Relaxed structures from a DFT study of an O vacancy near the interface of orthorhombic HfO2(100) on amorphous Al2O3

They can include metastable forms and reference structures, such as a clean host or a free molecule. Learned potentials proposed many of the starting structures, and made any amorphous part.

A periodic cell (Al108Hf100O361, charge +1, net moment 1 μB), relaxed in HSE06:
569
Lattice="11.312 11.2991 0 -11.2096 11.2991 0 0 0 24.4026" pbc="T T T"
O 7.141 15.251 0.036
O -7.656 8.155 0.104
O 3.612 8.154 0.115
O -3.779 8.676 0.108
O 7.481 8.685 0.116
O -6.77 10.735 0.092
O 4.49 10.736 0.087
O -5.024 12.892 0.103
O 6.231 12.888 0.091
O -4.122 15.259 0.069
O 1.387 3.401 0.188
O -2.673 6.098 0.164
O 1.434 14.702 0.155
O -6.531 15.78 0.241
O 4.73 15.775 0.232
O -2.616 17.405 0.158
O -1.217 10.057 0.366
O 10.045 10.053 0.362
O -0.174 6.467 0.534
O -9.444 10.959 0.526
O 1.814 10.961 0.526
O -2.276 13.485 0.476
O 9.004 13.483 0.498
O -0.117 17.765 0.521
Hf -4.862 11.064 0.939
Hf 6.399 11.06 0.936
Hf 4.184 17.669 1.045
Hf -2.434 4.24 1.139
Hf 4.135 6.371 1.061
Hf -9.306 12.953 1.135
Hf 1.952 12.961 1.118
Hf -2.375 15.549 1.137
Hf -0.203 8.338 1.214
Hf -0.152 19.635 1.205
Hf 1.064 5.071 1.429
Hf 1.121 16.366 1.408
Hf -3.737 7.198 1.496
Hf -8.017 9.696 1.458
Hf 3.243 9.7 1.459
Hf -1.371 11.925 1.542
Hf 9.892 11.922 1.547
Hf -5.686 14.331 1.466
Hf 5.57 14.328 1.456
Hf -3.685 18.499 1.498
O -7.442 13.105 1.827
O 3.815 13.102 1.817
O -3.114 10.905 1.966
O 8.146 10.905 1.966
O -0.665 4.037 2.085
O 1.539 8.559 2.073
O -0.606 15.327 2.072
O 1.588 19.856 2.066
O -5.357 6.163 2.222
O 5.907 6.164 2.233
O -1.833 7.907 2.407
O -1.778 19.207 2.403
O 0.431 1.149 2.49
O 2.805 5.63 2.527
O -6.174 10.182 2.457
O 5.088 10.18 2.453
O 0.482 12.449 2.481
O 7.344 14.706 2.547
O 2.853 16.93 2.51
O -3.91 14.708 2.562
O -7.405 7.969 2.713
O 3.857 7.969 2.721
O -5.16 12.507 2.688
O 6.099 12.505 2.681
O 1.628 3.389 2.778
O -2.923 5.651 2.779
O -0.71 10.236 2.831
O 1.684 14.686 2.76
O -2.866 16.952 2.776
O -0.657 21.533 2.832
O 0.403 6.358 3.13
O -4.168 8.515 3.11
O 7.094 8.513 3.114
O -8.603 10.887 3.131
O 2.659 10.883 3.134
O 0.454 17.652 3.12
O -1.834 13.059 3.214
O 9.427 13.057 3.22
O -6.326 15.229 3.233
O 4.932 15.227 3.222
Hf -2.477 9.622 3.682
Hf 8.785 9.622 3.683
Hf -6.87 11.932 3.706
Hf 4.39 11.931 3.704
Hf -0.151 2.883 3.766
Hf -4.685 5.107 3.84
Hf 2.119 7.397 3.775
Hf -0.095 14.181 3.759
Hf -4.627 16.406 3.846
Hf 2.168 18.695 3.766
Hf 3.067 4.068 4.111
Hf -1.411 6.337 4.067
Hf -5.944 8.613 4.077
Hf 5.319 8.611 4.082
Hf -10.447 10.85 4.093
Hf 0.814 10.85 4.092
Hf -3.674 13.131 4.071
Hf 7.584 13.128 4.065
Hf 3.117 15.366 4.101
Hf -1.354 17.637 4.066
O -3.557 11.062 4.627
O 7.701 11.061 4.627
O -8.035 13.304 4.632
O 3.224 13.305 4.625
O 1.004 20.112 4.647
O -1.293 4.311 4.67
O -5.826 6.576 4.696
O 5.438 6.573 4.707
O 0.955 8.815 4.653
O -1.241 15.607 4.663
O 0.157 1.286 5.118
O 2.412 5.813 5.125
O -2.073 8.081 5.072
O -6.579 10.359 5.103
O 4.682 10.357 5.102
O 0.209 12.586 5.113
O 2.464 17.112 5.115
O -2.021 19.378 5.071
O -4.295 14.831 5.183
O 6.965 14.829 5.171
O -5.426 12.593 5.348
O 5.833 12.592 5.342
O 1.306 3.536 5.386
O -3.199 5.808 5.357
O -7.714 8.089 5.354
O 3.55 8.087 5.363
O -0.926 10.332 5.403
O 10.333 10.331 5.402
O 1.358 14.836 5.379
O -3.144 17.107 5.358
O -0.19 6.547 5.82
O -4.672 8.822 5.805
O 6.589 8.821 5.81
O -9.181 11.047 5.836
O 2.079 11.046 5.837
O -2.409 13.322 5.827
O 8.848 13.321 5.826
O 4.368 15.579 5.842
O -0.136 17.846 5.816
O -6.893 15.577 5.855
Hf -2.554 4.067 6.388
Hf 4.21 6.334 6.391
Hf -0.297 8.596 6.374
Hf -4.773 10.855 6.364
Hf 6.483 10.855 6.364
Hf -9.266 13.079 6.381
Hf 1.995 13.08 6.379
Hf -2.497 15.367 6.39
Hf 4.26 17.636 6.382
Hf -0.246 19.894 6.372
Hf 0.959 5.119 6.713
Hf -3.529 7.389 6.698
Hf -8.011 9.651 6.724
Hf 3.248 9.652 6.729
Hf -1.269 11.907 6.706
Hf 9.988 11.906 6.705
Hf -5.733 14.154 6.735
Hf 5.521 14.155 6.727
Hf 1.013 16.418 6.711
Hf -3.477 18.685 6.7
O -5.212 6.231 7.249
O -0.73 3.96 7.299
O 6.051 6.228 7.263
O 1.526 8.536 7.295
O -2.975 10.766 7.299
O 8.281 10.765 7.3
O -7.445 12.999 7.3
O 3.816 12.992 7.29
O -0.675 15.258 7.296
O 1.577 19.842 7.29
O 0.462 1.109 7.719
O 2.732 5.637 7.705
O -1.761 7.921 7.744
O 0.516 12.41 7.718
O 7.292 14.696 7.748
O 2.784 16.942 7.698
O -1.711 19.221 7.743
O -6.216 10.162 7.775
O 5.043 10.159 7.776
O -3.96 14.698 7.762
O 1.611 3.362 8.019
O -2.843 5.64 7.96
O -7.37 7.914 7.971
O 3.888 7.911 7.982
O -0.641 10.152 7.998
O -5.079 12.435 8.004
O 6.175 12.434 8.003
O 1.663 14.668 8.022
O -2.787 16.94 7.96
O -0.594 21.451 7.995
O 0.445 17.554 8.448
O 0.393 6.255 8.453
O -4.1 8.47 8.452
O 7.16 8.465 8.458
O 2.696 10.75 8.496
O -8.563 10.751 8.492
O -1.83 13.042 8.478
O 9.424 13.041 8.475
O -6.308 15.247 8.493
O 4.945 15.255 8.478
Hf -0.196 2.836 9.01
Hf -4.663 5.128 8.981
Hf 2.117 7.346 8.982
Hf -2.432 9.667 9.045
Hf 8.827 9.666 9.043
Hf -6.829 11.86 9.013
Hf 4.426 11.865 9.015
Hf -0.138 14.141 9.016
Hf -4.599 16.422 8.99
Hf 2.172 18.649 8.978
Hf 3.092 3.976 9.335
Hf -1.42 6.361 9.328
Hf -10.43 10.756 9.274
Hf 0.828 10.762 9.28
Hf 3.143 15.292 9.343
Hf -1.359 17.656 9.33
Hf -5.891 8.532 9.381
Hf 5.372 8.528 9.384
Hf -3.63 13.13 9.403
Hf 7.621 13.129 9.398
O -5.915 6.493 9.817
O 5.339 6.478 9.828
O 0.951 8.761 9.917
O -8.008 13.24 9.934
O 3.245 13.252 9.917
O 0.99 20.054 9.906
O -1.214 4.339 9.989
O -3.566 11.106 9.956
O 7.692 11.105 9.959
O -1.182 15.629 9.979
O 2.433 5.699 10.227
O 2.486 17.016 10.226
O 0.189 1.177 10.285
O 0.248 12.486 10.283
O 7.02 14.869 10.332
O -2 8.087 10.395
O -4.247 14.863 10.36
O -1.945 19.383 10.394
O -3.237 5.854 10.511
O -6.533 10.297 10.483
O 4.727 10.291 10.477
O -3.179 17.146 10.512
O -7.748 8.032 10.634
O 3.515 8.015 10.65
O -0.984 10.378 10.597
O 10.273 10.375 10.592
O 1.303 3.432 10.657
O -5.484 12.619 10.673
O 5.767 12.621 10.681
O 1.356 14.763 10.687
O -4.53 8.848 10.999
O 6.727 8.839 11.007
O 8.897 13.33 11.14
O -0.198 6.591 11.164
O -9.164 10.875 11.175
O 2.11 10.886 11.18
O -2.357 13.317 11.151
O -6.902 15.507 11.24
O 4.377 15.525 11.214
O -0.142 17.884 11.176
Hf -9.337 12.842 11.483
Hf 1.925 12.865 11.487
Hf -2.693 4.144 11.617
Hf 4.097 6.24 11.598
Hf -0.248 8.698 11.622
Hf -2.604 15.437 11.624
Hf 4.131 17.559 11.602
Hf -0.188 20.008 11.623
Hf -4.767 10.807 11.669
Hf 6.49 10.807 11.674
Hf 0.79 5.011 11.803
Hf -3.427 7.382 11.941
Hf 0.858 16.334 11.874
Hf -3.355 18.677 11.933
Hf -7.873 9.51 12.092
Hf 3.372 9.517 12.068
Hf -1.226 11.907 12.14
Hf 10.019 11.904 12.116
Hf -5.853 14.013 12.165
Hf 5.361 14.022 12.177
O -5.391 6.79 12.336
O 5.898 6.757 12.33
O -0.876 4.144 12.623
O -0.794 15.39 12.635
O 2.293 5.92 12.7
O -2.869 10.649 12.672
O 8.398 10.63 12.653
O 3.454 13.248 12.728
O 2.406 17.218 12.714
O 1.502 8.468 12.774
O -7.823 13.229 12.766
O 1.547 19.82 12.767
O 0.39 1.632 12.895
O 0.46 12.924 12.9
O -4.108 14.675 12.943
O 7.119 14.689 12.939
O -2.982 5.681 13.071
O -1.633 8.065 13.101
O -0.192 10.29 13.072
O -2.894 16.978 13.068
O -1.554 19.365 13.103
O -0.146 21.625 13.079
O -6.065 9.787 13.16
O 5.175 9.777 13.15
O -5.127 12.228 13.161
O 6.154 12.217 13.177
O 3.853 7.627 13.419
O -7.463 7.709 13.408
O 1.341 3.86 13.779
O -3.91 8.224 13.806
O 7.375 8.213 13.805
O -1.883 1.957 13.856
Al -0.374 2.979 13.862
Al 5.643 7.717 13.879
Al -5.659 7.76 13.878
O 2.842 10.335 13.884
O -8.397 10.44 13.874
O -1.795 13.236 13.891
Al -0.266 14.255 13.924
O 1.427 15.161 13.882
Al 2.238 7.106 14.02
Al -2.647 9.491 14.044
Al 8.655 9.484 14.034
Al 2.149 18.459 14.024
Al 2.882 2.94 14.095
O -6.783 15.051 14.131
O 4.446 15.063 14.118
Al 1.172 9.815 14.154
Al 2.931 14.162 14.159
Al 1.247 21.223 14.156
Al -3.292 14.013 14.336
Al 7.926 14.004 14.324
O 0.38 17.665 14.444
Al -3.611 5.698 14.718
Al -1.17 7.36 14.743
Al -3.519 17.013 14.716
Al -1.045 18.662 14.721
O -5.357 6.049 14.787
O 5.929 6.027 14.792
Al -4.856 11.644 14.79
Al 6.416 11.629 14.808
Al -7.071 9.919 14.988
Al 4.215 9.886 14.958
Al 4.48 5.114 15.21
O -3.548 10.514 15.233
O 7.757 10.518 15.217
Al 4.501 16.437 15.179
O 2.702 5.66 15.306
O 1.508 8.228 15.255
O 2.801 17.113 15.333
O 1.619 19.747 15.267
O -3.151 4.107 15.385
O -1.316 9.055 15.382
O -3.115 15.421 15.394
Al 1.026 16.253 15.375
O -1.178 20.367 15.361
O -6.017 8.5 15.47
O 5.272 8.473 15.457
O -4.239 13.112 15.455
O 7.003 13.112 15.472
O 2.366 13.353 15.508
O -0.45 3.772 15.579
Al 1.266 4.327 15.644
O 0.779 10.87 15.603
O -10.45 11.074 15.59
O -0.425 15.148 15.564
O 2.144 2.6 15.684
O -2.42 6.589 15.724
O -2.3 17.895 15.705
O -6.254 11.335 15.751
O 5.034 11.261 15.771
O 3.212 9.837 16.463
O -8.03 9.924 16.521
Al 1.694 12.154 16.47
Al -9.627 12.401 16.491
Al -0.192 21.3 16.534
Al -0.313 9.922 16.576
Al -1.848 15.267 16.643
Al -1.906 3.932 16.653
Al 2.18 8.553 16.91
Al -3.098 10.258 16.921
Al 8.202 10.268 16.907
O 4.462 16.153 16.931
Al 2.259 19.927 16.93
O 4.44 4.869 16.965
Al -5.174 8.115 16.98
Al 6.11 8.113 16.97
Al -3.901 13.282 17.146
Al 7.341 13.28 17.165
O 1.208 16.526 17.197
O -2.228 2.299 17.306
O 1.252 5.041 17.323
O -3.44 8.589 17.313
O 7.837 8.602 17.291
O -2.155 13.612 17.257
O -4.652 6.429 17.425
O -1.502 10.855 17.427
O 9.79 10.876 17.396
Al -6.941 11.01 17.449
O -4.567 17.736 17.408
Al 4.313 10.915 17.45
Al 2.957 16.952 17.452
Al 2.957 5.613 17.59
Al -2.668 18.165 17.635
Al -2.742 6.844 17.652
O 3.089 7.335 17.745
O -3.951 11.597 17.716
O 7.302 11.579 17.702
O -8.421 12.084 17.74
O 0.513 12.653 17.712
O 3.14 18.669 17.741
O 0.422 1.45 17.767
O 0.711 9.12 17.775
O 2.821 11.886 17.817
O 0.775 20.484 17.775
O -5.923 9.417 17.889
O 5.317 9.368 17.895
O -4.78 14.508 17.861
O 6.461 14.505 17.892
Al -5.253 16.143 17.903
Al 5.945 16.136 17.899
O -2.272 5.048 17.966
O -2.233 16.367 17.966
O -0.958 7.117 18.222
Al -1.146 12.481 18.2
O -0.915 18.453 18.221
Al 10.073 12.458 18.298
Al 0.218 5.812 18.578
Al 0.266 17.151 18.571
O -6.186 11.619 18.971
O 5.075 11.557 18.987
Al -9.563 12.436 19.137
Al 1.682 12.378 19.131
Al 0.048 8.299 19.28
O 3.134 16.643 19.274
Al 0.087 19.64 19.259
O 3.158 5.359 19.374
O 1.228 6.969 19.449
Al -4.347 11.418 19.428
Al 6.917 11.413 19.414
O 1.258 18.311 19.457
Al -6.284 9.216 19.57
Al 4.995 9.22 19.591
O 1.685 2.876 19.749
O -3.305 6.779 19.701
O -1.052 13.408 19.75
O 1.718 14.139 19.698
O -5.346 16.23 19.662
O 5.855 16.23 19.661
O -3.249 18.095 19.708
Al 3.095 18.537 19.731
O -1.099 2.164 19.802
O -0.452 4.753 19.802
Al 3.06 7.247 19.792
O -6.289 7.478 19.836
O -8.059 9.193 19.799
O 3.216 9.182 19.828
O -0.393 16.039 19.764
O 4.986 7.481 19.864
O 0.522 11.135 19.939
O -10.727 11.183 19.927
O 8.855 11.524 19.888
Al -2.2 16.435 19.946
Al -2.257 5.135 19.956
O -2.475 11.478 19.984
O -1.468 8.864 20.117
O -1.429 20.193 20.11
Al 3.089 15.176 20.209
O -3.198 3.712 20.303
Al 3.059 3.887 20.286
Al -4.987 6.447 20.319
Al 6.291 6.453 20.337
O -4.877 10.002 20.332
O 6.433 9.991 20.332
O -4.438 12.928 20.346
O 6.84 12.916 20.34
O -6.763 14.143 20.343
O 4.475 14.117 20.29
O -3.111 14.992 20.303
Al 0.099 3.228 20.432
O -8.448 11.865 20.444
Al -6.764 12.393 20.43
Al 4.463 12.368 20.414
Al 0.137 14.499 20.385
Al 6.283 14.668 20.447
O 2.783 11.857 20.484
Al -4.947 14.681 20.485
Al -1.055 10.553 20.633
Al 10.236 10.565 20.635
Al -2.644 13.269 20.618
Al 8.616 13.304 20.622
Al -9.207 10.234 20.711
Al 2.042 10.213 20.727
O 0.828 8.9 20.948
O 0.854 20.255 20.944
Al -2.395 7.677 21.134
Al -2.335 18.986 21.128
O -1.993 5.982 21.572
O -1.927 17.285 21.558
O 3.02 7.169 21.801
O 3.065 18.474 21.776
O 5.028 11.604 21.936
O 2.562 15.59 21.905
O 2.514 4.298 21.96
O -3.555 8.703 22.018
O 7.711 8.695 22.03
O -6.23 11.616 21.952
O 0.225 2.768 22.13
O -4.877 6.248 22.056
Al -4.96 10.275 22.086
Al 6.306 10.272 22.083
O 0.272 14.061 22.094
O -4.821 17.544 22.073
O -4.987 14.814 22.29
O 6.23 14.809 22.262
O 0.462 6.341 22.439
Al 0.267 8.097 22.394
O -8.495 10.094 22.39
O 2.758 10.084 22.405
O -0.995 10.543 22.384
O 10.25 10.571 22.383
O -2.497 13.357 22.384
O 8.748 13.366 22.39
O 0.52 17.644 22.425
Al 0.333 19.399 22.379
O -5.992 8.879 22.531
O 5.273 8.878 22.529
Al 2.179 17.194 22.622
Al 2.12 5.904 22.656
Al -7.691 8.544 22.784
Al 3.575 8.545 22.798
Al 1.788 2.99 22.93
O -1.44 7.978 22.888
Al 1.842 14.286 22.893
O -1.376 19.285 22.874
Al -4.706 7.767 23.092
Al 6.559 7.768 23.101
Al -7.573 11.455 23.106
Al 3.685 11.453 23.096
Al -1.245 5.996 23.293
Al -1.185 17.298 23.28
Al -1.118 2.475 23.413
Al -2.453 9.564 23.386
Al 8.81 9.568 23.383
O -3.86 10.85 23.378
O 7.402 10.853 23.372
O -8.481 12.911 23.403
O 2.779 12.912 23.391
Al -3.924 13.785 23.401
Al -1.056 13.777 23.395
Al 7.291 13.788 23.361
Al -5.177 16.272 23.403
Al 6.075 16.27 23.384
O -1.258 4.223 23.779
O 0.816 8.916 23.818
Al 0.262 10.659 23.789
O -1.207 15.524 23.769
O 0.871 20.221 23.806
Al 0.312 21.961 23.787
O -0.146 1.111 24.221
O -0.098 12.413 24.214
O -5.371 6.669 24.311
O 5.895 6.675 24.325
O 2.476 17.121 24.347
O 2.418 5.832 24.376
